- HfFeNiSi2 [I-4m2]: PET-OMat-S (machine-learned potential) cell volume per atom 13.5 A^3/atom
- ScCu5 [P6/mmm]: HSE06 cell volume per atom 14.2 A^3/atom
- W [Pm-3n], -0.5% uniaxial strain along [110]: PBEsol DOS within ~0.2 eV of E_F 0.308 states/eV per atom, E_strained − E_unstrained 0.409 meV atom⁻¹, stress along the uniaxial loading direction (positive for tension) -1.646 GPa
- tetragonal molybdenum palladium nickel germanide (MoPdNi2Ge2) [No. 99]: HSE06 calculated electronic band gap 0.00 eV
- orthorhombic AlIn3NPAs2 [No. 38]: LDA (remark: doubtful: it includes the strain energy of another functional's geometry) ΔE_mix vs. Amm2 Al4NPAs2 and Amm2 In4NPAs2 59.05 meV atom⁻¹
- monoclinic BiSbTe3 [No. 10]: LDA formation energy per atom -0.16 eV atom⁻¹
- Pt4S3Se5 [P3m1], +3% biaxial strain in the (0001) plane, other dimensions held: LDA DOS within ~0.4 eV of E_F 0.226 states/eV per atom
- ZnRhIn2 [P4/mmm]: r²SCAN cell volume per atom 17.5 A^3/atom
- tetragonal Mg3BN3 (magnesium boron nitride) [No. 123], (001) biaxial strain, ε = +1.5%: HSE06 (remark: without LO-TO splitting) maximum zone-center phonon frequency (no LO-TO splitting) 1785 cm^-1
- rhombohedral ordered InAs0.4Sb0.6 [No. 160], (11-20) biaxial strain, ε = -0.75%: r2SCAN+D4 cell volume per atom 31.8 A^3/atom
- rhombohedral InAl3N3As [No. 160], (0001) biaxial strain, ε_∥ = +1.5%, ε_⊥ = 0: optB86b-vdW DOS within ~0.2 eV of E_F 0.115 states/eV per atom
- Y3ScO6 [R-3], -2% uniaxial strain along [11-20]: r²SCAN E_strained − E_unstrained 3.432 meV atom⁻¹, stress along the uniaxial loading direction (positive for tension) -3.879 GPa